First-principles data

reaction Ru(PhEt)* + O* → Ru* + cyclo[C(CH2CH3)(O)CHCHCHCHCH]* on Ru(0001), PhEt: ethylbenzene by harmonic transition-state theory on r2SCAN+rVV10//rev-vdW-DF2 (remark: the same calculation in rev-vdW-DF2 missed its lab check on barriers; only an estimate, as no saddle converged) -> base-10 logarithm of the per-site forward rate constant in s⁻¹ at 200 °C and unit coverages -11.4, base-10 logarithm of the per-site forward rate constant in s⁻¹ at 300 °C and unit coverages -7.4, base-10 logarithm of the per-site forward rate constant in s⁻¹ at 400 °C and unit coverages -4.7, log10 kb (s⁻¹ per site, unit coverages) at 300 °C 3.1